## amorphous SiO2 slab bearing 4.1 OH per square nanometer of surface, band of the twist of CH2 bonded to C and N (2 modes per cell) at the reacting site after the step O-H* + O-Hf(NEtMe)3* → (O)2Hf(NEtMe)2* + HNEtMe (earlier: Hf(NEtMe)4 binds at O-H and loses NEtMe as HNEtMe), 1.5 nm² cell
r²SCAN+rVV10 results
remark: not checked against measurements; one small patch, and a learned potential made the glass; the product may have lower forms
out-of-plane IR intensity per cell: 5.7 km/mol

## amorphous ternary oxide containing gallium and zinc in a mole ratio of 2 to 1, O atom (neighbours Ga at 1.80 Å (which has 4 O), Zn at 1.92 Å (4 O), Zn at 1.93 Å (5 O)), defect-free, quenched sample 2
HSE06 ΔSCF on r²SCAN geometries results
remark: not checked against measurements; a learned potential made the glass
ΔBE(O 1s) relative to the O mean in the defect-free film: -0.65 eV

## amorphous ternary oxide containing gallium and zinc in a mole ratio of 5 to 1, O atom (neighbours Ga at 1.89 Å (which has 5 O), Ga at 1.91 Å (3 O), Ga at 2.03 Å (5 O), Zn at 2.38 Å (5 O); 2.5 Å from the defect) at an O vacancy holding two H (charge +1; as H2; the missing O was bonded to 3 Ga; nearest metals Ga at 1.7 Å, Ga at 2.6 Å, Ga at 2.8 Å, Ga at 2.9 Å and Ga at 3.4 Å)
LAK on r²SCAN geometries results
remark: a learned potential made the glass; this form is never the stable one in HSE06
s contribution to the local spin moment in the PAW sphere: 0.007 electrons
p spin population ρp inside the atom's PAW sphere: 0.052 electrons

## an O vacancy with added N near the interface of amorphous Al2O3 on amorphous InGaZn4O7, 0.2 Å into the amorphous Al2O3 from interface 1
HSE results
remark: one site in one model; the glass itself may hold the carrier; includes a wider rearrangement of the stack; this method missed its lab check
thermodynamic transition level ε(+3/+2) relative to the valence band maximum of amorphous InGaZn4O7: 0.67 eV